DD-PBE0 on HSE06 geometries gives Al on Ga's site next to Fe on Ga's site in wurtzite GaN (P63mc) (charge 0, spin 5/2, about C1 symmetry, nucleus: Ga with 4 N at 1.94 to 1.95 Å, 3.18 Å from the atom with the most spin, the higher in isotropic coupling's size of 2 such) a quadrupole coupling eQVzz/h of ⁶⁹Ga of -2.31 MHz and a net spin on the atom (in its Voronoi cell) of 0.010 electrons.